wolfram [Im-3m], Ru impurity on the (110) surface, unreconstructed, with the step along [1-11], on the vicinal (5 4 -1) surface with terraces 11.6 Å wide, one Ru per 8.2 Å of step, with Ru in place of a top-layer W atom at the step's foot / PBEsol (remark: converged only to about 0.04 eV) / change in work function (Φ − Φ<sub>clean</sub>): 0.00 eV
ruthenium monoaluminide [Pm-3m], atomic hydrogen adsorbed on the (110) surface, unreconstructed, with the step along [1-11], on the vicinal (5 4 -1) surface with terraces 10.9 Å wide, one H per 10.3 Å of step, with H at the step, bonded to 1 Ru of the step's foot and 1 Ru of the terrace / PBEsol (remark: converged only to about 0.04 eV) / change in the work function from the clean surface's, the lower of its 2 distinct values: -0.02 eV / Δφ relative to the clean surface, maximum of its 2 distinct values: -0.01 eV
copper [Fm-3m], Pd impurity on the (100) surface, unreconstructed, with the step along [011], on the vicinal (9 -1 1) surface with terraces 11.4 Å wide, one Pd per 7.6 Å of step, with Pd as an adatom on the terrace / PBEsol (remark: converged only to about 0.04 eV) / change in work function (Φ − Φ<sub>clean</sub>): -0.19 eV
iridium [Fm-3m], Co impurity on the (111) surface, unreconstructed, with the B step (close-packed, with a triangular microfacet), on the vicinal (332) surface with terraces 12.5 Å wide, one Co per 8.1 Å of step, with Co in place of a top-layer Ir atom at the step's foot / PBEsol (remark: converged only to about 0.04 eV) / change in work function (Φ − Φ<sub>clean</sub>): 0.11 eV